Ag2GaAlSe2S2 [C2] | r²SCAN | net magnetization 0.00 μB per atom